Relaxed structures from a DFT study of interstitial Na at the threading mixed (a+c) dislocation in AlN (P63mc)

They can include metastable forms and reference structures, such as a clean host or a free molecule. Learned potentials proposed many of the starting structures, and made any amorphous part.

The defect in the dipole's cell (Al336N336Na, charge -3), relaxed in r2SCAN:
673
Lattice="18.421 -18.8895 1.8583 18.7425 18.8895 -2.6399 0 0 9.9566" pbc="T T T"
N 21.342 8.983 -1.501
N 22.939 11.655 -1.505
Al 27.496 7.23 -1.396
N 13.736 11.725 -1.375
N 16.82 11.732 -1.373
N 19.903 11.694 -1.359
Al 25.954 9.852 -1.246
N 21.642 14.378 -1.216
Al 26.068 4.575 -1.061
Al 24.443 7.207 -1.074
Al 13.577 9.919 -1.122
N 18.626 14.427 -1.137
N 15.642 14.499 -1.108
Al 15.131 7.194 -1.001
Al 22.895 9.872 -0.97
Al 24.493 12.521 -0.98
Al 23.026 4.53 -0.863
Al 18.269 7.217 -0.872
Al 21.374 7.206 -0.901
Al 16.686 9.923 -0.904
Al 19.809 9.896 -0.85
N 20.449 17.112 -0.897
Al 16.832 4.518 -0.804
Al 19.95 4.526 -0.782
Al 21.452 12.573 -0.763
Al 15.252 12.661 -0.787
N 17.384 17.187 -0.832
Al 31.368 1.241 -0.659
Al 24.798 1.873 -0.736
Al 18.366 12.607 -0.708
Al 34.518 1.027 -0.565
Al 18.655 1.828 -0.604
Al 21.732 1.831 -0.648
Al 20.166 15.292 -0.486
Al 17.145 15.345 -0.422
N 31.887 4.69 -0.261
Al 18.959 18.025 -0.181
Al 9.444 0.465 -0.067
Al 33.411 3.705 -0.057
N 7.087 4.412 -0.019
Al 6.563 0.785 0.076
Al 3.514 0.875 0.103
Al 13.174 -3.676 0.242
N 28.994 4.633 0.343
N 8.818 7.078 0.27
Al 5.43 3.542 0.399
N 10.383 9.857 0.368
N 10.37 4.256 0.476
N 27.451 7.245 0.485
Al 8.617 3.44 0.601
N 11.961 7.082 0.634
N 25.915 9.88 0.639
Al 11.774 -6.375 0.728
N 8.748 -4.668 0.664
Al 7.186 6.208 0.682
N 7.201 -7.28 0.821
Al 30.616 -6.237 0.773
Al 30.567 3.848 0.76
N 26.055 4.559 0.821
N 24.424 7.212 0.813
N 13.563 9.821 0.806
N 31.104 -4.388 0.905
Al 29.027 6.385 0.908
N 15.15 7.152 0.911
N 22.873 9.891 0.922
N 24.443 12.563 0.907
Al 10.265 -9.027 0.997
Al 10.295 -3.864 1.031
N 13.672 4.403 0.956
N 23.032 4.519 1.029
Al 10.36 6.124 1.025
N 18.281 7.209 1.033
N 21.374 7.206 0.995
N 16.696 9.924 1.007
N 32.741 -1.525 1.08
N 27.911 1.947 1.062
N 16.853 4.486 1.102
N 19.965 4.512 1.118
Al 27.484 8.998 1.062
N 19.805 9.908 1.05
N 21.416 12.605 1.133
N 15.23 12.694 1.133
Al 8.766 -6.415 1.232
N 5.87 -4.579 1.207
N 31.391 1.396 1.237
N 24.818 1.848 1.161
Al 11.936 8.953 1.174
N 18.343 12.635 1.199
N 29.559 -0.577 1.262
N 34.519 1.065 1.338
N 12.488 1.616 1.323
N 15.585 1.767 1.3
N 18.673 1.807 1.296
N 21.749 1.816 1.25
Al 25.99 6.341 1.311
Al 32.604 -3.409 1.389
N 23.524 -0.88 1.417
N 26.564 -0.785 1.357
Al 27.631 3.736 1.375
Al 13.559 6.265 1.413
Al 24.423 8.982 1.393
Al 13.615 11.678 1.369
N 20.095 15.337 1.412
N 7.813 -1.969 1.521
N 17.398 -0.908 1.541
N 20.465 -0.894 1.476
Al 12.149 3.452 1.534
Al 22.931 6.312 1.544
Al 15.115 8.987 1.485
N 17.034 15.386 1.473
N 22.246 -3.606 1.643
N 25.305 -3.581 1.61
N 28.323 -3.411 1.572
N 4.764 -1.832 1.649
N 11.306 -1.336 1.632
N 14.326 -0.988 1.627
Al 24.603 3.645 1.609
Al 16.722 6.312 1.603
Al 19.841 6.32 1.639
Al 18.234 9.021 1.619
Al 21.346 8.994 1.583
Al 22.939 11.651 1.586
N 22.321 -14.387 1.721
N 19.187 -3.603 1.71
Al 15.311 3.593 1.708
Al 21.535 3.622 1.726
Al 16.732 11.736 1.698
Al 19.861 11.691 1.718
N 18.907 18.07 1.713
N 19.211 -14.332 1.752
N 20.895 -6.315 1.824
N 24.003 -6.325 1.813
Al 7.42 -3.75 1.764
N 16.144 -3.626 1.848
Al 34.332 -0.767 1.755
Al 31.315 -0.568 1.798
N 9.414 0.492 1.796
Al 26.42 1.013 1.794
Al 29.528 1.287 1.842
Al 18.441 3.621 1.761
N 33.389 3.784 1.814
N 16.155 -14.267 1.917
N 20.92 -11.687 1.866
N 24.062 -11.742 1.907
N 19.41 -8.992 1.941
N 22.519 -9.026 1.89
N 17.817 -6.303 1.941
N 27.159 -6.298 1.923
Al 20.248 0.917 1.931
Al 23.331 0.929 1.867
Al 21.597 14.359 1.872
Al 15.372 14.473 1.94
Al 18.863 -17.961 2.01
N 17.829 -11.644 1.983
N 25.661 -9.046 1.986
Al 4.449 -3.642 2.034
Al 25.119 -1.761 2.044
Al 28.188 -1.645 1.974
N 6.57 0.82 1.965
Al 14.111 0.846 2.002
N 3.53 0.903 2.001
Al 17.171 0.909 1.969
Al 18.526 14.397 1.953
N 16.335 -8.977 2.133
N 13.144 -3.753 2.107
Al 22.041 -1.793 2.102
Al 33.023 1.999 2.067
Al 20.735 -15.291 2.241
N 14.769 -6.338 2.186
Al 18.974 -1.793 2.168
Al 11.172 0.533 2.178
Al 17.33 17.134 2.24
Al 20.403 17.082 2.179
Al 17.669 -15.247 2.335
N 14.771 -11.603 2.268
Al 20.753 -4.504 2.317
Al 23.831 -4.499 2.28
Al 26.954 -4.426 2.264
Al 15.918 -1.816 2.268
Al 9.482 -1.46 2.343
Al 6.364 -1.012 2.309
N 5.447 3.571 2.305
Al 22.466 -12.615 2.419
Al 22.468 -7.215 2.43
Al 17.706 -4.502 2.429
Al 12.884 -1.965 2.399
Al 3.281 -0.918 2.391
Al 19.369 -12.579 2.462
Al 20.967 -9.903 2.491
Al 24.086 -9.931 2.512
N 13.269 -8.974 2.464
Al 19.379 -7.2 2.496
Al 25.602 -7.201 2.484
N 8.624 3.437 2.49
N 30.432 3.739 2.529
Al 17.891 -9.881 2.618
N 30.403 -6.374 2.631
N 11.722 -6.345 2.605
N 7.199 6.211 2.59
Al 16.315 -12.538 2.664
N 11.731 -11.6 2.69
Al 27.231 -9.961 2.688
Al 16.333 -7.202 2.689
Al 14.705 -4.55 2.652
Al 8.193 1.604 2.659
Al 5.119 1.747 2.681
Al 2.042 1.807 2.705
Al 28.726 -7.199 2.771
N 10.161 -3.663 2.801
Al 31.969 4.614 2.848
N 28.965 6.359 2.788
Al 14.84 -9.857 2.894
N 10.214 -8.998 2.878
Al 30.632 -4.438 2.852
N 10.4 6.108 2.947
N 27.437 8.976 2.944
Al 13.298 -7.214 3.024
Al 7.09 4.377 3.046
Al 13.301 -12.485 3.069
N 8.707 -6.361 3.111
Al 11.711 -4.56 3.125
N 11.929 8.929 3.079
N 32.348 -3.399 3.242
N 27.532 3.676 3.241
N 25.937 6.315 3.196
Al 11.793 -9.862 3.287
N 13.587 6.243 3.324
Al 8.789 7.077 3.336
N 24.39 8.968 3.281
N 13.544 11.755 3.295
N 12.136 3.45 3.427
N 22.896 6.291 3.437
N 15.149 8.999 3.369
Al 10.275 -7.255 3.475
N 24.542 3.611 3.499
Al 29.107 4.605 3.469
N 16.726 6.295 3.504
N 19.825 6.301 3.538
N 18.246 9.02 3.522
N 21.335 8.988 3.478
Al 10.326 9.864 3.474
N 22.927 11.658 3.474
N 7.313 -3.662 3.628
N 34.266 -0.756 3.635
N 15.294 3.565 3.614
N 21.492 3.592 3.624
Al 10.412 4.302 3.561
Al 27.497 7.226 3.583
N 19.871 11.706 3.616
N 16.746 11.764 3.6
N 31.311 -0.58 3.674
N 26.374 0.983 3.691
N 29.496 1.263 3.727
N 18.412 3.592 3.662
Al 11.94 7.13 3.708
Al 25.953 9.851 3.733
Al 8.861 -4.627 3.786
N 20.204 0.884 3.831
N 23.28 0.898 3.767
Al 13.508 9.913 3.847
N 18.55 14.432 3.849
N 21.614 14.381 3.763
N 15.387 14.6 3.844
N 18.877 -17.93 3.911
Al 7.242 -7.263 3.921
N 4.375 -3.591 3.924
N 25.065 -1.785 3.948
N 28.148 -1.642 3.872
N 14.084 0.806 3.896
N 17.136 0.872 3.867
N 33.013 2.033 3.945
Al 26.07 4.575 3.916
Al 24.443 7.207 3.905
N 21.99 -1.823 4.002
Al 13.649 4.469 4.02
Al 15.121 7.217 3.997
Al 22.891 9.873 4.009
Al 24.487 12.521 3.998
N 20.748 -15.266 4.142
N 18.925 -1.828 4.066
N 11.153 0.557 4.051
Al 27.873 2.007 4.149
Al 23.027 4.529 4.115
Al 18.261 7.226 4.107
Al 21.371 7.209 4.077
Al 16.661 9.941 4.089
Al 19.801 9.904 4.13
N 20.436 17.113 4.078
N 17.365 17.194 4.137
N 17.672 -15.216 4.228
N 20.7 -4.532 4.214
N 23.767 -4.53 4.181
N 26.822 -4.49 4.163
N 15.873 -1.858 4.163
Al 32.66 -1.715 4.151
N 9.428 -1.366 4.242
N 6.307 -0.957 4.21
Al 24.804 1.865 4.24
Al 16.829 4.525 4.174
Al 19.948 4.529 4.196
Al 21.436 12.574 4.215
Al 15.174 12.724 4.242
N 22.468 -12.6 4.321
N 22.427 -7.233 4.33
Al 5.87 -4.599 4.308
N 17.651 -4.534 4.32
N 12.865 -2.022 4.276
N 3.226 -0.868 4.289
Al 31.368 1.215 4.297
Al 21.733 1.831 4.329
Al 18.328 12.611 4.294
N 19.362 -12.562 4.357
N 20.947 -9.902 4.389
N 24.072 -9.94 4.417
N 19.337 -7.215 4.39
N 25.546 -7.238 4.39
Al 26.566 -0.781 4.431
Al 29.543 -0.56 4.362
Al 34.484 0.98 4.401
Al 12.492 1.697 4.393
Al 15.571 1.808 4.376
Al 18.654 1.831 4.373
N 16.297 -12.514 4.549
N 17.861 -9.876 4.509
N 14.636 -4.589 4.534
N 29.86 -4.436 4.541
Al 23.518 -0.866 4.497
N 8.143 1.664 4.549
Al 20.129 15.294 4.488
Al 17.037 15.353 4.533
Al 17.383 -17.026 4.636
N 27.217 -10.002 4.607
N 28.623 -7.28 4.639
N 16.281 -7.219 4.576
Al 28.303 -3.442 4.598
Al 7.755 -2.041 4.621
Al 17.387 -0.881 4.621
Al 20.453 -0.877 4.556
N 5.079 1.794 4.58
N 1.998 1.85 4.603
Al 22.233 -3.591 4.724
Al 25.293 -3.564 4.697
Al 4.724 -1.863 4.729
Al 11.28 -1.206 4.729
Al 14.316 -0.939 4.705
N 31.88 4.666 4.713
Al 19.245 -14.37 4.836
Al 22.341 -14.415 4.796
N 14.797 -9.862 4.779
Al 19.178 -3.587 4.793
Al 18.947 18.023 4.796
N 13.259 -12.492 4.945
Al 20.936 -11.7 4.946
N 13.236 -7.242 4.906
Al 20.889 -6.303 4.902
Al 23.979 -6.31 4.887
Al 16.146 -3.599 4.936
Al 9.442 0.466 4.911
Al 33.411 3.686 4.917
Al 16.209 -14.314 5.01
Al 24.06 -11.75 4.977
Al 19.423 -8.991 5.023
Al 22.518 -9.02 4.966
Al 17.824 -6.292 5.026
Al 27.082 -6.263 4.995
N 11.623 -4.639 4.991
N 7.087 4.414 4.961
Al 17.864 -11.662 5.07
Al 25.643 -9.035 5.051
Al 6.56 0.785 5.054
Al 3.507 0.874 5.082
N 11.745 -9.883 5.167
Al 16.363 -8.978 5.224
Al 30.195 -6.274 5.165
Al 13.172 -3.676 5.22
Al 14.79 -6.32 5.282
N 29.023 4.604 5.33
N 8.817 7.09 5.255
Al 14.827 -11.63 5.365
N 10.216 -7.286 5.353
Al 5.429 3.543 5.378
N 10.376 9.918 5.389
N 10.362 4.249 5.452
N 27.459 7.236 5.462
Al 13.312 -8.991 5.559
N 8.743 -4.668 5.644
Al 8.613 3.438 5.58
N 11.935 7.056 5.618
N 25.92 9.875 5.616
Al 11.772 -6.376 5.707
Al 7.186 6.215 5.663
N 13.541 9.666 5.665
Al 11.792 -11.634 5.79
N 7.196 -7.279 5.801
Al 30.591 3.771 5.76
N 26.057 4.561 5.797
N 24.427 7.211 5.791
N 13.672 4.401 5.934
Al 29.037 6.366 5.882
N 15.165 7.14 5.9
N 22.877 9.888 5.9
N 24.451 12.56 5.884
Al 10.265 -9.028 5.976
Al 10.291 -3.866 6.011
N 27.906 1.95 6.039
N 23.033 4.52 6.006
Al 10.349 6.116 6.008
N 18.284 7.21 6.009
N 21.376 7.205 5.972
Al 27.489 8.99 6.038
N 16.69 9.934 5.993
N 19.81 9.906 6.028
N 32.729 -1.508 6.064
N 24.812 1.853 6.135
N 16.857 4.483 6.08
N 19.965 4.512 6.095
Al 11.952 8.95 6.141
N 21.433 12.602 6.11
N 15.416 12.865 6.082
Al 8.763 -6.417 6.211
N 5.859 -4.578 6.187
N 29.538 -0.542 6.247
N 31.353 1.478 6.183
N 21.746 1.817 6.228
N 18.392 12.636 6.188
N 26.544 -0.771 6.317
N 34.502 1.086 6.304
N 12.488 1.615 6.301
N 15.585 1.767 6.278
N 18.672 1.806 6.273
Al 27.633 3.737 6.348
Al 25.994 6.34 6.289
Na 13.333 11.89 6.263
N 23.517 -0.875 6.393
Al 13.559 6.27 6.383
Al 15.072 9.012 6.442
Al 24.427 8.98 6.371
N 20.13 15.345 6.381
N 17.123 15.445 6.426
N 17.337 -16.989 6.53
Al 29.951 -4.133 6.5
N 28.234 -3.342 6.481
N 7.809 -1.968 6.499
N 17.397 -0.909 6.52
N 20.462 -0.894 6.454
Al 12.149 3.452 6.511
Al 22.932 6.312 6.522
N 22.24 -3.604 6.623
N 25.294 -3.567 6.598
Al 32.383 -3.304 6.631
N 4.757 -1.832 6.627
N 11.305 -1.335 6.611
N 14.326 -0.988 6.606
Al 24.603 3.648 6.585
Al 16.727 6.309 6.58
Al 19.842 6.32 6.616
Al 18.229 9.025 6.593
Al 21.349 8.991 6.561
Al 22.95 11.648 6.563
N 22.318 -14.388 6.7
N 19.206 -14.338 6.73
Al 7.413 -3.749 6.742
N 19.184 -3.603 6.689
Al 34.326 -0.746 6.71
Al 15.311 3.595 6.685
Al 18.442 3.62 6.738
Al 21.536 3.623 6.704
Al 19.886 11.685 6.7
Al 16.739 11.764 6.67
N 18.938 18.086 6.693
N 20.917 -11.69 6.845
N 20.886 -6.315 6.803
N 23.977 -6.323 6.793
N 16.143 -3.626 6.827
Al 31.292 -0.577 6.765
N 9.413 0.494 6.775
Al 23.327 0.933 6.845
Al 26.409 1.024 6.766
Al 29.518 1.305 6.833
N 33.385 3.794 6.794
Al 21.616 14.358 6.846
N 16.151 -14.275 6.894
N 24.06 -11.743 6.886
N 19.407 -8.994 6.92
N 22.515 -9.027 6.87
N 17.814 -6.304 6.92
N 27.058 -6.257 6.895
N 6.568 0.821 6.943
Al 17.171 0.909 6.947
Al 20.247 0.917 6.91
Al 18.574 14.407 6.914
Al 18.849 -17.972 6.989
N 17.826 -11.648 6.961
N 25.653 -9.04 6.964
N 29.995 -5.918 6.989
Al 4.435 -3.642 7.011
Al 25.108 -1.747 7.026
Al 28.15 -1.581 6.951
Al 14.11 0.846 6.98
N 3.527 0.904 6.979
Al 15.57 14.492 6.959
N 16.333 -8.98 7.112
N 13.144 -3.754 7.085
Al 18.972 -1.793 7.147
Al 22.038 -1.791 7.081
Al 33.011 2.013 7.05
Al 20.731 -15.295 7.219
N 14.769 -11.611 7.248
N 14.768 -6.339 7.165
Al 15.917 -1.816 7.246
Al 11.172 0.533 7.156
Al 20.422 17.084 7.157
Al 17.374 17.16 7.218
Al 17.662 -15.26 7.31
Al 20.749 -4.504 7.297
Al 23.825 -4.498 7.259
Al 26.928 -4.412 7.263
Al 9.48 -1.458 7.32
Al 6.361 -1.011 7.287
N 5.448 3.575 7.284
Al 19.366 -12.583 7.44
Al 22.464 -12.616 7.398
N 13.268 -8.977 7.442
Al 22.458 -7.215 7.411
Al 17.704 -4.502 7.407
Al 12.883 -1.965 7.377
Al 3.273 -0.918 7.368
Al 20.965 -9.905 7.469
Al 24.085 -9.93 7.489
Al 19.375 -7.201 7.475
Al 25.577 -7.197 7.472
N 8.623 3.44 7.47
N 30.432 3.753 7.538
Al 16.313 -12.545 7.642
Al 17.889 -9.884 7.597
N 11.723 -6.347 7.583
Al 14.705 -4.551 7.63
Al 8.192 1.607 7.638
N 7.209 6.227 7.571
N 11.734 -11.606 7.667
Al 27.236 -9.932 7.68
Al 16.331 -7.205 7.667
Al 28.751 -7.032 7.673
Al 5.118 1.75 7.659
Al 2.039 1.808 7.682
N 10.164 -3.664 7.779
Al 31.967 4.631 7.829
N 28.962 6.367 7.762
Al 14.838 -9.863 7.872
N 10.217 -9.002 7.856
N 10.405 6.116 7.932
N 27.437 8.978 7.921
Al 13.298 -12.505 8.043
Al 13.298 -7.216 8.002
Al 7.093 4.386 8.024
N 8.711 -6.364 8.088
Al 11.713 -4.562 8.102
N 11.99 8.949 8.073
N 27.528 3.678 8.215
N 25.938 6.315 8.175
Al 11.795 -9.869 8.265
N 13.589 6.236 8.298
Al 8.805 7.102 8.313
N 24.393 8.967 8.259
N 12.135 3.449 8.405
Al 29.093 4.619 8.44
N 22.897 6.29 8.415
N 15.157 8.977 8.364
Al 10.411 9.939 8.413
Al 10.277 -7.258 8.453
N 32.58 -3.244 8.53
N 24.539 3.616 8.476
Al 10.416 4.308 8.542
N 16.737 6.283 8.484
N 19.83 6.296 8.516
N 18.261 9.003 8.496
N 7.319 -3.663 8.605
N 34.347 -0.675 8.602
N 31.34 -0.537 8.637
N 15.294 3.563 8.593
N 18.414 3.589 8.642
N 21.493 3.591 8.602
N 23.278 0.9 8.746
N 26.363 1.003 8.666
N 29.503 1.28 8.721
Al 11.953 7.139 8.675
Al 8.865 -4.629 8.761
N 28.103 -1.561 8.837
N 17.136 0.871 8.846
N 20.204 0.883 8.81
N 18.869 -17.93 8.889
Al 7.248 -7.267 8.898
N 4.388 -3.592 8.9
N 25.067 -1.776 8.93
N 14.084 0.805 8.875
N 33.018 2.052 8.936
N 18.927 -1.829 9.044
N 21.993 -1.824 8.981
N 11.154 0.556 9.029
Al 13.649 4.466 8.996
N 20.747 -15.264 9.12
Al 30.869 -3.788 9.101
N 15.874 -1.859 9.141
Al 27.869 2.012 9.13
N 17.67 -15.212 9.203
N 20.714 -4.531 9.194
N 23.804 -4.526 9.16
N 26.933 -4.444 9.166
Al 32.785 -1.519 9.165
N 9.43 -1.367 9.219
N 6.314 -0.957 9.188
N 19.364 -12.56 9.335
N 22.472 -12.595 9.299
N 22.452 -7.226 9.314
Al 5.879 -4.601 9.284
N 17.657 -4.534 9.299
N 12.866 -2.023 9.254
N 3.238 -0.866 9.266
Al 29.551 -0.556 9.336
N 20.954 -9.899 9.368
N 24.09 -9.928 9.397
N 19.346 -7.213 9.37
N 25.622 -7.212 9.387
Al 26.547 -0.748 9.425
Al 12.492 1.696 9.371
Al 15.571 1.806 9.354
N 16.299 -12.511 9.527
N 17.865 -9.874 9.488
N 14.639 -4.588 9.512
Al 20.455 -0.878 9.534
Al 23.517 -0.865 9.477
N 8.146 1.665 9.528
Al 17.376 -17.021 9.609
N 27.261 -9.952 9.593
N 16.285 -7.217 9.554
Al 7.758 -2.043 9.599
Al 17.389 -0.882 9.599
N 5.084 1.795 9.557
N 2.008 1.856 9.58
N 28.911 -7.08 9.659
Al 22.253 -3.593 9.701
Al 25.339 -3.557 9.674
Al 28.395 -3.329 9.65
Al 4.732 -1.864 9.706
Al 11.281 -1.207 9.706
Al 14.318 -0.94 9.683
Al 19.244 -14.368 9.813
Al 22.341 -14.412 9.774
N 14.8 -9.859 9.756
Al 19.186 -3.588 9.77
N 13.259 -12.484 9.92
Al 20.939 -11.697 9.924
Al 22.528 -9.016 9.944
N 13.238 -7.241 9.884
Al 20.902 -6.302 9.881
Al 24.018 -6.303 9.867
Al 16.149 -3.599 9.914
Al 16.209 -14.31 9.988
Al 17.866 -11.66 10.048
Al 24.066 -11.741 9.956
Al 19.428 -8.99 10.002
Al 25.667 -9.019 10.035
Al 17.83 -6.291 10.004
Al 27.209 -6.229 9.978
N 11.625 -4.639 9.968
N 11.746 -9.88 10.145
Al 16.365 -8.976 10.201
Al 14.828 -11.625 10.34
N 10.218 -7.285 10.331
Al 14.792 -6.32 10.26
Al 13.313 -8.989 10.537
Al 11.79 -11.63 10.766
N 17.357 -16.965 11.508
